| crystal | space group | system | method | remark | result | measured |
|---|---|---|---|---|---|---|
| AlGa₅P₆ | Cm | biaxially strained by +4.5% in the (001) plane | GFN1-xTB (tight binding) | - | ΔE vs. the undeformed cell 32.18 meV/atom; mean biaxial stress (tension positive) 4.842 GPa | - |
| Sn₂InCu₃Ag₂ | Pm | +2% biaxial strain in (100), no Poisson relaxation | DFT-r2SCAN | - | ⟨d_NN⟩ 2.671 Å; min. Cu–1NN distance 2.528 Å; longest Cu bond length in the first coordination shell 3.010 Å | - |
| PbSnGe₂ | Pmm2 | uniaxial [001] strain of +1.6% | DFT-PBE | - | a 4.311 Å; cell length b 4.477 Å; lattice constant c 6.566 Å; mass density 6.175 g/cm³; ⟨d_NN⟩ 2.660 Å; min. Sn–1NN distance 2.715 Å | - |
| R8 Si | - | biaxially strained by -2% in the (0001) plane | HSE03 | - | calculated energy band gap 0.0 eV | unstrained Si (diamond structure, Fd-3m): band gap = 1.1 eV (0 K) |
| TiCoNiSi6 | I4mm | - | DFT-PBE | doubtful: the k-mesh, or the interpolation on it, may be too coarse | N(E) within ~0.2 eV of E_F 0.351 states/eV per atom | - |
| TaWN2 | P3m1 | -1.6% biaxial strain in the (0001) plane | DFT-PBE | - | volume per atom 12 Å3/atom | - |
| ScRh6C2S2 | Pm | +3% biaxial strain in the (100) plane, other dimensions held | DFT-PBE | - | N(E) within ~0.4 eV of E_F 0.648 states/eV per atom; ΔE vs. the undeformed cell 18.51 meV/atom; mean biaxial stress (tension positive) 6.272 GPa | - |
| 2H-WSe₂ | - | under uniaxial strain of +3% in the [112̄0] direction, other dimensions fixed | GFN1-xTB (tight binding) | - | lowest optical-branch frequency at the BZ center (negative for an imaginary mode) 20.38 cm⁻¹ | - |